- CrBr3 in R-3, sheet, 2 layers: vdW-DF2 ionization potential (IP) 6.59 eV
- Sc4Ir7Si6 in Im-3m, neutral Si vacancy, 34-atom cell: DFT (r2SCAN) mean radial displacement of the defect's first coordination shell (positive outward) 0.035 Å, maximum host-atom displacement 0.218 Å
- marcasite-type OsP2 in #58, (010) slab, 8.8 Å thin film: DFT (r2SCAN) electron affinity χ 5.14 eV
- Ga2InP2As in #44, (100) slab, 6.1 Å thin film: DFT (PBE) electron affinity χ 4.62 eV
- ZnHgMg2O4 in #123, Zn_Mg⁰, 32-atom simulation cell: DFT (r2SCAN) average DOS within approximately ±0.4 eV of the Fermi level 0.073 states/eV per atom
- Cd2STe in #156, H_i⁰, 36-atom supercell, referenced to the pure elements: PBE+D4 (remark: doubtful: it includes the strain energy of another functional's geometry) formation energy E_f 1.68 eV
- Al2CS in R-3m, (11-20) surface, 6.4 Å film: DFT (PBE) E_surf 1.42 J m-2
- SiGeC2O8 in #1: DFT (PBEsol) (remark: doubtful: the cell and its end members may not have kept one structure) energy relative to the composition-weighted average of SiCO4 and GeCO4 in their P1 forms 9.262 meV/atom